First-principles data

With PBEsol ΔSCF on r2SCAN+rVV10 geometries, we obtain for a surface As atom (bonded to 3 Ga, and to Cl of the adsorbate; 0.4 Å below the adsorbate-free surface's top heavy atom) beside reacted Cl2 (split into Cl (on As) and Cl (on Ga)) on bare GaAs(110) (coverage 0.74 per nm²) (remark: its lab check passed, but had no case like this; its calibration, in a metal, may not carry over; other products may be lower) an As 3d5/2 BE (vs. E_vac of the adsorbate-free surface, one-point calibration to experiment) of 46.83 eV.

Calculations on Pt(CH3)(a) → Pt(CH2)(a) + H(a) on the Pt(111) facet with optB88-vdW//rev-vdW-DF2 (remark: the same calculation in rev-vdW-DF2 missed its lab check; the barrier may be too low, as DFT didn't follow the whole path) yield an activation barrier relative to the adsorbed reactant of 0.85 eV.

Calculations on the recoil ejection of O from the surface of initially clean Ru(10-10) with 17.4 O atoms added per nm² (outermost O atom with 2 O-Ru bonds to the surface, recoil along the outward surface normal, 0.92 nm² cell, 0 K) with r2SCAN molecular dynamics (remark: not checked against measurements) yield an outward kinetic energy of escaped oxygen (estimated, 6.749 eV recoil) of 0.07 eV and an outward kinetic energy of escaped oxygen (estimated, 8.633 eV recoil) of 2.29 eV.

Calculations on the aqueous cleavage of the Ge-Si bond of Ge(OH)2-Si on an edge of a ten-atom cage cut from silicon and capped with H, as on a (100) face, with Si elsewhere (a cluster model of SiGe) by HF2⁻ (3 further explicit waters, etchant at 1 mol/L, associative path) with ωB97M-V/SMD//B3LYP-D4 (remark: this method missed its lab check) yield an E_elec(RC) rel. to isolated reactants of -52.5 kJ mol⁻¹, an electronic energy of TS1 (Ge–F bond formation) relative to the isolated reactants of -26.8 kJ mol⁻¹, an electronic energy of the first intermediate (adduct) relative to the separated reactants of -40.7 kJ mol⁻¹, a relative electronic energy of TS2 (Ge-Si scission, separated reactants as zero) of 34.4 kJ mol⁻¹, an electronic energy of the bond-cleaved second intermediate (new substituent at the center) measured from the reactants at infinite separation of 29.9 kJ mol⁻¹ and an electronic energy of TS3 (3 H transfers) relative to the separated reactants of 73.5 kJ mol⁻¹.

Calculations on a magnesium–tungsten defect pair (Mg_Hf–W_Hf) in m-hafnium oxide (charge -2, spin 1, about C1 symmetry, nucleus: O with 2 Hf at 2.04 to 2.09 Å and 1 W at 2.06 Å, 2.06 Å from the atom with the most spin) with r2SCAN on HSE06 geometries yield an oxygen-17 quadrupole coupling constant (QCC) of -2.69 MHz and a spin density integrated over the atom's Voronoi cell of 0.085 electrons.

With HSE06//r2SCAN+rVV10, we obtain for the reaction H2O(g) → O(surface) + H2(g) on O adsorbed at 2.4 per nm² on H-terminated Ge(111) (one H on each top Ge) (1.25 nm² surface cell) (remark: r2SCAN+rVV10 missed its lab check on metals) an average reaction energy from zero to this coverage of 0.12 eV.

Calculations on a lithium–vacancy defect pair (Li_Al–V_N) in 2H-aluminum nitride (charge +2, spin 1/2, about Cs symmetry, nucleus: N with 3 Al at 1.82 to 1.85 Å and 1 Li at 1.86 Å, 3.31 Å from the atom with the most spin, mean of 2 alike) with DD-PBE0 on HSE06 geometries yield an isotropic ¹⁴N hfcc of 3.37 MHz, a ¹⁴N anisotropic hyperfine constant b (A∥ = a + 2b) of 2.60 MHz, a ¹⁴N NQCC of -0.60 MHz and a spin density integrated over the atom's Voronoi cell of 0.049 electrons.

With HSE06, we obtain for O interstitial near the HfO2–Ge(001) interface (0.5 Å into the Ge from interface 1, the upper (001) face of Ge against HfO2, bonded to 2 Ge at charge +2, bonded to 1 Ge + 1 Hf at charge -2) (remark: one site in one model) a net spin polarization N↑ − N↓ in charge state 0 of 0.00 μB, a distance from the O atom to its nearest bonded neighbor, Ge, in the 0 charge state of 1.726 angstrom and an IAO charge of the O atom, charge state 0 of -0.80 e.

With DD-PBE0 on HSE06 geometries, we obtain for a beryllium–beryllium defect pair (Be_Si–Be_Si) in 4H-silicon carbide (4H polytype, charge -1, spin 1/2, on the hexagonal site of Si and the hexagonal site of Si, about C1 symmetry, nucleus: Si with 4 C at 1.87 to 1.89 Å, 1.87 Å from the atom with the most spin) (remark: the isotropic part lacks core polarization) a Fermi-contact hyperfine coupling a for silicon-29 of 20.2 MHz and an axial component b of the ²⁹Si hyperfine tensor (A∥ = a + 2b) of 0.49 MHz.

Calculations on the reaction N2O* → N2* + O* on Rh(111) precovered with 9.9 O per nm² (1.01 nm² cell) with RPBE//rev-vdW-DF2 (remark: the barrier may be far too high, as the path may not begin at the reactant's lowest pose; the layer rearranges into a higher form than its reference, and a lower one may exist; the search may have missed a lower arrangement of the layer) yield a transition-state energy referenced to the vapor-phase reactant of 1.77 eV.

Calculations on CH3CH2CCH(ads) on CoSi2(110) with Co/Si termination with detailed balance with unit sticking on r2SCAN+rVV10//rev-vdW-DF2 (remark: the same calculation in rev-vdW-DF2 missed its lab check on binding energies) yield a common logarithm of the desorption rate coefficient k_des in s⁻¹ at 200 °C of -12.4, a common logarithm of the desorption rate coefficient k_des in s⁻¹ at 300 °C of -7.1 and a common logarithm of the desorption rate coefficient k_des in s⁻¹ at 400 °C of -3.3.

Calculations on a tungsten-for-lanthanum substitution in cubic lanthanum oxide (Ia-3) (24d site, 6-fold O coordination, mean distance 2.45 Å) with HSE06 (remark: a charge may not be stable) yield a zero-phonon line energy E_ZPL for capture of a hole by the defect with charge +2 of 3.27 eV, a dFC (hole capture, initial charge state +2) of 1.13 eV, a mean phonon energy of the q → q + 1 hole-capture transition with q = +2 of 72 meV, a HR factor S, lower limit (h⁺ capture, charge state +2) of 15.7, a classical hole capture barrier (q = +2) of 1.00 eV and a free-to-bound emission peak (radiative hole capture, initial q = +2) of 2.13 eV.

Calculations on Pd on Si's site in Si2CN4 (Aea2) with DD-RSH-CAM yield a shortest Pd–N separation, defect charge +2 of 1.94 angstrom, a Pd displacement from the ideal lattice site, charge state +2 of 0.48 angstrom, a shortest Pd–N separation, defect charge +1 of 1.93 angstrom, a Pd displacement from the ideal lattice site, charge state +1 of 0.37 angstrom, a shortest Pd–N separation, defect charge 0 of 1.94 angstrom and a Pd displacement from the ideal lattice site, charge state 0 of 0.36 angstrom.

Calculations on InAlP2 (P-4m2) with Cd on 6.25% of the In sites (6.8×10²⁰ cm⁻³) (ordered alloy, periodic array of neutral dopants, at the undoped r2SCAN lattice, no spin-orbit coupling) with HSE06 on r2SCAN geometries (remark: this method missed its lab check) yield a hole optical effective mass of 0.636 m_0 and a bare plasma energy of 1.21 eV.

Calculations on the band of the O-H stretch of OH bonded to Ga and Si (one mode per cell) at the reacting site after the step Ga-O-H* + HfCl4 → Ga-O-HfCl3* + HCl (earlier: GaMe3 binds at O-H and loses Me as CH4, then H2O replaces the grafted group's Me with OH, releasing CH4 (twice)) on hydroxylated α-cristobalite SiO2(101) (single silanols, 4.9 OH/nm²) (cell area 1.6 nm²) with PBEsol (remark: not checked against measurements; another conformer than in r2SCAN+rVV10; the product may have lower forms; rough, from few k-points) yield an integrated IR absorption intensity per cell, summed over both in-plane polarisations of 160 km/mol.

With RPBE//rev-vdW-DF2, we obtain for cyclo[CCH2CH2CHCHCHCH2CH]* on Ir(100) (remark: the same calculation in rev-vdW-DF2 missed its lab check) a formation energy ΔEf with respect to gaseous CH4 and H2 of 8.84 eV.